Calculated properties

α-cristobalite SiO<sub>2</sub>(101) surface with 4.9 single silanols/nm², etch step (*O)2SiCl2 + Cl2(g) → (*O)SiCl3 + *OCl (Cl2 breaking the Si-O back bond; once the site has reacted with 1 HCl), supercell cross-section 1.63 nm² by r2SCAN+rVV10 => ZPE correction to E<sub>a</sub> (adsorbed state → TS) -0.01 eV, ΔZPE (separated reactants → TS) 0.01 eV, zero-point energy term in the adsorption energy of the pre-reaction complex 0.02 eV, ZPE correction to ΔE<sub>rxn</sub> (product relative to separated reactants) 0.02 eV
monoclinic hafnium oxide [P2<sub>1</sub>/c], Sr substitutional on Hf complexed with F in an interstitial position (Sr<sub>Hf</sub>–F<sub>i</sub>), lowest-energy configuration for each charge state by DD-r2SCAN (remark: not checked against measurements) => relaxation volume ΔV<sub>rel</sub> of the -3 charge state, Fermi energy at the valence band edge 20.3 Å3, V<sub>rel</sub> (q = -3, E<sub>F</sub> = CBM) 16.6 Å3, change in formation energy per unit tensile biaxial strain in the (001) plane for charge state -3 with the Fermi level at the valence band maximum -271 meV/%, strain derivative of the defect formation energy under uniaxial tension along [100], charge state -3, Fermi level at the VBM -189 meV/%
zinc-blende-type Zn<sub>0.67</sub>Mg<sub>0.33</sub>O alloyed with Ca at a cation fraction of 16.7%, zero stress, one Zn<sub>24</sub>Mg<sub>16</sub>Ca<sub>8</sub>O<sub>48</sub> special quasirandom structure (SQS) by r2SCAN+rVV10 => effective coordination of Zn atoms 4.0, mean bond length at Zn sites 1.981 Å, effective coordination of Mg atoms 4.0, mean bond length at Mg sites 1.969 Å, effective coordination of Ca atoms 4.0, mean bond length at Ca sites 2.202 Å
ditantalum nitride [P-31m], Cd in an interstitial position (Cd<sub>i</sub>) by RPBE on r2SCAN geometries (remark: not checked against measurements) => E<sub>sol</sub>(Cd) vs. bulk Cd 8.81 eV
ruthenium [P6<sub>3</sub>/mmc], interstitial-substitutional H-S pair (S on the Ru site), supercell, N<sub>sites</sub> = 96 by r²SCAN => distance between the hydrogen and sulfur atoms in the most energetically favorable arrangement found 2.42 Å
TiN(111) with a full monolayer of NH in the next-layer N positions, reaction N-H* + GaMe3 → N-GaMe2* + CH4 (first ligand exchange), periodic surface cell, 0.93 nm² by rev-vdW-DF2//r2SCAN+rVV10 (remark: not checked against measurements) => adsorption energy prior to reaction, negative for binding -0.50 eV, reaction energy after desorption of the gaseous product, relative to the separated reactants -1.01 eV, ΔE<sub>rxn</sub> from the separated reactants to the adsorbed products, prior to desorption -1.18 eV, desorption energy of the volatile product 0.16 eV
the reaction Mo(NH)(CO)4* → Mo(NH)(CO)3* + CO* on Mo/N-terminated β-Mo2N(001) by RPBE//rev-vdW-DF2 (remark: this method puts whole depositions too far uphill) => reaction energy for separately adsorbed reactants and products -0.23 eV
amorphous mixed oxide of indium, gallium and zinc in the atomic proportions 2:1:2, O atom (neighbours Zn at 1.95 Å (which has 4 O), Ga at 2.07 Å (5 O), In at 2.21 Å (6 O), In at 2.29 Å (6 O); 3.53 Å from the defect) at an O vacancy holding one H (charge +1; as H on metal; the missing O was bonded to 2 Ga and 1 Zn; nearest metals Ga at 1.7 Å, Zn at 2.1 Å, Ga at 2.8 Å, Zn at 2.9 Å and In at 3.4 Å) by HSE06 ΔSCF on r2SCAN geometries (remark: not checked against measurements; a learned potential made the glass; includes a lasting rearrangement of the glass; without the cell's charged background, about 0.2 eV higher per unit of positive charge) => ΔBE(O 1s) relative to the O mean in the defect-free film 0.14 eV
cubic cadmium telluride, Te vacancy (V<sub>Te</sub>), spin magnetic moments of 1 and 0 μB in charge states +1 and 0, respectively by r²SCAN (remark: one charge is never the lowest (negative U); from an extrapolated curve; such values missed their lab check) => Franck–Condon shift d<sub>FC</sub> in charge state +1, from the geometry of charge state 0 0.52 eV
gaseous MoF5Cl, name: chloropentafluoromolybdenum by G0W0@ωB97X-D3(BJ)//ωB97X-D3(BJ) (remark: not checked against measurements) => IE of occupied level 7, numbered from the top with degenerate levels merged 18.1 eV, IE of occupied level 8, numbered from the top with degenerate levels merged 18.5 eV, IE of occupied level 9, numbered from the top with degenerate levels merged 18.8 eV, IE of occupied level 10, numbered from the top with degenerate levels merged 19.4 eV, IE of occupied level 11, numbered from the top with degenerate levels merged 26.2 eV, IE of occupied level 12, numbered from the top with degenerate levels merged 36.8 eV
amorphous In-Zn-O (In:Zn = 1:5) containing one interstitial O<sub>2</sub> molecule by r²SCAN (remark: a learned potential made the glass; not checked against measurements, and a related check on crystals missed) => SD of ε(0/-2) over sites next to voids 0.23 eV, SD of ε(0/-1) over sites next to voids 0.26 eV
TiAlN2 [I41/amd], Ar trapped at a vacancy of N, Ar next to 3 Al and 3 Ti and 10 N by r²SCAN => q<sub>Bader</sub>(Ar) -0.35 e, Bader atomic volume of argon 14.0 Å3
aluminum [Fm-3m], O atom adsorption on the (111) surface, step-bound O* with 2 Al of the edge row in its first shell, 1 O* per 8.5 Å of close-packed B step (triangular microfacet), unreconstructed vicinal (332), 13.1 Å terraces by GGA-PBEsol (remark: not checked against measurements; on a coarse k-mesh; may be a saddle) => site energy referenced to the most favourable position at the step 0.27 eV
gas-phase reaction IrF<sub>5</sub>I + HI → IrF<sub>4</sub>I<sub>2</sub> + HF by ωB97X-D3(BJ) => bond length r(Ir–F) (reactant 1, reacting bond) 1.86 Å, MBO(Ir–F) for the reacting bond in the first reactant 0.85, Hirshfeld charge of Ir in the first reactant 0.63 e, R_H–I (reacting bond in reactant 2) 1.61 Å, Mayer bond order of the reacting H-I bond in the second reactant 0.99
anatase TiO2 [I41/amd], Cr on Ti's site, charge 0, spin 1, about C2v symmetry, nucleus: O with 3 Ti at 1.93 to 1.98 Å, 3.8 Å from the atom with the most spin, mean of 4 alike by DD-PBE0 on HSE06 geometries => isotropic ¹⁷O HFCC 0.31 MHz, electron–nuclear dipolar coupling constant T for ¹⁷O (A∥ = A<sub>iso</sub> + 2T) 0.21 MHz, ¹⁷O C<sub>Q</sub> -1.17 MHz, Voronoi spin population of the atom -0.003 electrons
the reaction Ir(EtCp)(chd)* + O* → Ir(EtCp)* + cyclo[CH(O)CHCH2CH2CHCH]* on Ir(111) precovered with 7.4 O per nm², 1.61 nm² cell, chd: 1,3-cyclohexadiene by r2SCAN+rVV10//rev-vdW-DF2 (remark: the same calculation in rev-vdW-DF2 missed its lab check on clean surfaces' barriers; the clean surface's value is doubtful; DFT didn't follow the whole path; it binds differently on the clean surface; the clean surface's cell may differ in width) => transition-state destabilization relative to the clean surface, both energies referenced to the gas (positive = less stable) 0.98 eV
H<sub>2</sub>O<sub>2</sub>-mediated oxidation of the Si-Si bond of SiH<sub>3</sub>-SiH<sub>3</sub> (cluster model for Si) in water, 2 addl. explicit H2O, 1 M etchant, alt. path (not lowest found), stepwise oxidation by ωB97M-V/C-PCM//B3LYP-D4 (remark: this method missed its lab check; a structure keeps a stray imaginary mode) => overall free-energy barrier ΔG‡ (25 °C, largest climb from the reactants or any earlier minimum) 129.3 kJ mol⁻¹
the second transition state in the aqueous cleavage of the Si-N bond of Si(NHSiH3)2(OH)-NHSiH3 (a cluster model of silicon nitride) by water (helped by acetic acid), 3 further explicit waters, etchant at 1 mol/L, associative path; at this point: Si-N breaks by ωB97M-V/SMD//B3LYP-D4 => Wiberg bond order (WBO) of the silicon–nitrogen bond to the leaving group 0.20, IAO atomic charge at the Si centre 1.78 e, charge of the departing N atom in the intrinsic atomic orbital basis -0.98 e
Si(110), with one H on each top Si atom, etch step H2O2(g) → H2O (near the surface, with no covalent bond to it) + O (on the site's own Si and its neighbour H), with the surface's Si-H parted (the first reaction of H2O2 near the Si-Si back bond of (*Si)(*SiH)2SiH), 1.25 nm² cell by HSE06-D3(BJ)//r2SCAN+rVV10 (remark: its k-points omit Γ, so the gap may be too wide) => calculated band gap of the thin slab before the reaction step, including surface states 2.51 eV, vacuum-referenced highest occupied eigenvalue of the slab prior to the step -5.54 eV, E<sub>LUMO</sub> − E<sub>vac</sub> of the slab before reaction -3.03 eV, calculated HOMO–LUMO gap of the thin slab at the transition state, including surface states 1.69 eV, calculated post-reaction thin-slab bandgap (products adsorbed, surface states included) 2.51 eV
monoclinic zirconia [P2<sub>1</sub>/c], N substitutional on O complexed with a Sr substitutional on Zr (N<sub>O</sub>–Sr<sub>Zr</sub>), lowest-energy configuration for each charge state by HSE06 (remark: the supercell may bias an open shell's anisotropy; not checked against measurements) => defect level E(+3/+2) − E<sub>v</sub>, hydrostatic strain with ΔV/V₀ = -1.5% 1.288 eV, defect level E(+3/+2) − E<sub>v</sub>, hydrostatic strain with ΔV/V₀ = +1.5% 1.231 eV, ε(+3/+2) − E<sub>VBM</sub> at -2% biaxial (001) strain 1.182 eV, ε(+3/+2) − E<sub>VBM</sub> at +2% biaxial (001) strain 1.386 eV, Fermi level above E<sub>V</sub> at which the stable charge state changes between +3 and +2, at -1% strain under uniaxial stress along [100] 1.277 eV, Fermi level above E<sub>V</sub> at which the stable charge state changes between +3 and +2, at +1% strain under uniaxial stress along [100] 1.242 eV
NH<sub>3</sub>-assisted hydrolysis of the Si–H bond in SiH<sub>3</sub>-H in aqueous solution, 3 additional explicit water molecules, 1 M etchant, associative mechanism by r2SCAN-D4/SMD//B3LYP-D4 (remark: this method missed its lab check; rough, as its top isn't a saddle) => overall free-energy barrier ΔG‡ (25 °C, largest climb from the reactants or any earlier minimum) 83.9 kJ mol⁻¹, log10 of the per-bond transition state theory rate in s⁻¹ at 25 °C in 1 M etchant -1.9
cobalt monosilicide [P2<sub>1</sub>3], N atoms dispersed at random in the lattice interstices, 6.2 per 100 host sites, ferromagnetic initial configuration, static lattice, directionally averaged, two-current model by LDA + Kubo-Greenwood on PBEsol geometries (remark: not checked against measurements; spin mixing could raise it; unreliable and perhaps mostly an artifact, as the method gives even the perfect crystal a sizable resistivity; the host has few or slow carriers, so it may be off severalfold) => ρ<sub>res</sub> 397 micro-ohm cm, ratio of residual resistivity ρ<sub>0</sub> to defect content 64 μΩ cm per % of sites
uptake of one C<sub>2</sub>H<sub>6</sub>O<sub>2</sub> by [TaO(OH)<sub>4</sub>(H<sub>2</sub>O)]⁻ in water, releasing 2 H<sub>2</sub>O and forming [Ta(C<sub>2</sub>H<sub>4</sub>O<sub>2</sub>)(OH)<sub>4</sub>]⁻, ligand, in any protonation state: ethylene glycol by PBE0-D3(BJ)/SMD//B3LYP-D4 with no outer waters (remark: not checked against measurements, and ωB97M-V/SMD's mean absolute error on binding constants is 9.3 log units) => logarithmic equilibrium constant log K at 25 °C 4.7
the reaction Ru(EtCp)2* → Ru(EtCp)* + (EtCp)* on Al-terminated RuAl(100) precovered with 13.6 H per nm², 1.61 nm² cell by harmonic transition-state theory on optB88-vdW//rev-vdW-DF2 (remark: the same calculation in rev-vdW-DF2 missed its lab check on clean surfaces' barriers; any barrier to entering the layer is left out; DFT didn't follow the whole path; may be too fast, as any rise to the separated fragments isn't counted) => base-10 logarithm of the reaction probability per incident gas molecule at 300 °C, if not blocked by the layer -0.9
(-111) HfF<sub>4</sub>, reaction Hf* + 4 F* + 3 Hacac(g) → Hf vacancy + HfF(acac)3(g) + 3 HF(g) at a top Hf atom (originally bonded to 6 F), 1.78 nm^2 surface supercell by ωB97M-V//r2SCAN+rVV10 (remark: r2SCAN+rVV10 missed its lab check on which materials etch) => overall reaction energy, normalised to the number of atoms removed 2.39 eV
amorphous mixed oxide of indium, gallium and zinc in the atomic proportions 3:1:2, O atom (bonded to 1 In and 2 Zn; 2.51 Å from the defect) at interstitial H (charge -1; as H on metal; nearest metals Ga at 1.7 Å, In at 1.9 Å, In at 2.3 Å, Zn at 3.2 Å and Ga at 3.5 Å) by LAK on r2SCAN geometries (remark: such values missed their lab check; a learned potential made the glass; usually not the lowest form at this charge) => ¹⁷O quadrupolar coupling constant C_Q 4.11 MHz
S-decorated V_O near the interface between the (100) face of orthorhombic Hf<sub>0.5</sub>Zr<sub>0.5</sub>O<sub>2</sub> and amorphous SiO<sub>2</sub>, depth into orthorhombic Hf<sub>0.5</sub>Zr<sub>0.5</sub>O<sub>2</sub> from interface 1: 0.3 Å by HISS (remark: one site in one model; not checked against measurements) => sulfur binding energy (positive when bound, relative to the free atom) for a charge-conserving reaction at q = +2 1.19 eV, sulfur binding energy (positive when bound, relative to the free atom) for a charge-conserving reaction at q = +1 2.94 eV, sulfur binding energy (positive when bound, relative to the free atom) for a charge-conserving reaction at q = 0 3.91 eV, sulfur binding energy (positive when bound, relative to the free atom) for a charge-conserving reaction at q = -1 3.61 eV, binding energy (positive if bound) relative to a free S atom (Fermi level at mid-gap of orthorhombic Hf0.5Zr0.5O2) 1.27 eV, binding energy (positive if bound) relative to a free S atom (Fermi level at the CBM of orthorhombic Hf0.5Zr0.5O2) 2.96 eV
otherwise clean (11-20)-oriented InN surface, reaction NH3(g) + H* → NH2* + H2(g) (exchange with a surface group; the molecule's H atom bonds to the surface group's H atom, and the rest of the molecule stays on the surface) at a surface In atom, periodic surface cell, 1.40 nm² by r2SCAN+rVV10 => ZPE shift of the initial-state adsorption energy (before reaction) 0.12 eV, zero-point energy correction to the reaction energy from the separated reactants to the separated products -0.15 eV
(110) MgF<sub>2</sub>, ligand transfer F* + AlCl(CH3)2 → Cl* + AlF(CH3)2, which hands Cl to a top Mg atom (originally bonded to 5 F), 1.58 nm^2 surface supercell by ωB97M-V//r2SCAN+rVV10 (remark: not checked against measurements; the ligand ends on another atom) => ΔE<sub>r</sub> from isolated reactants to desorbed products 0.10 eV
tetragonal SrTiO<sub>3</sub>(001) (clean, TiO<sub>2</sub>-terminated), etch step *Ti + *OH + HF(g) → *Ti-F + H2O(g) (HF turning OH into H2O, with its F going to Ti; once the site has reacted with 1 HF), 1.21 nm^2 surface supercell by r2SCAN+rVV10 (remark: not checked against measurements; a higher saddle may lie on the way; no saddle was found; the barrier from the intact adsorbed state is unknown) => effective activation energy E<sub>a</sub>,eff (largest uphill climb from any state to a later one, desorption included) 0.55 eV
Si impurity at the Σ27 (115)/[1-10] symmetric tilt grain boundary in fcc Cu, substitutional at Cu site, 3.01 solute atoms/nm² by LAK + Landauer transport (remark: the same calculation in r2SCAN missed its lab check on pure metals' clean boundaries; may depend on the cell's size; may not be converged; the boundary changed form in its last relaxation) => impurity-induced excess boundary resistance (resistance × area) 0.166 fΩ m², Sharvin-corrected specific resistance 0.291 fΩ m², 1 − T̄ (T̄ = mean electron transmission probability) 24.7 %, Landauer–Büttiker conductance per unit area 0.8487 ×10¹⁵ S/m²
a-HfO<sub>2</sub> on a-Al<sub>2</sub>O<sub>3</sub>, O atom (bonded to 3 Al at 1.77 to 1.83 Å; 2.4 Å from the defect's centre; 3.8 Å into the amorphous Al2O3 from the interface) at an O vacancy (charge +2; 3.1 Å into the amorphous Al2O3 from the interface) in a stack by PBEsol ΔSCF on HSE06 geometries (remark: atoms' shifts narrowly missed their lab check; one small model of the interface; atoms move off their sites; the defect has rebonded away from its first site) => O 1s binding energy shift with respect to the same atom without the defect 1.08 eV, O 1s binding-energy shift excluding final-state screening, vs. the same atom with no defect 1.07 eV, final-state contribution to the O 1s core-level shift relative to the same atom without the defect 0.01 eV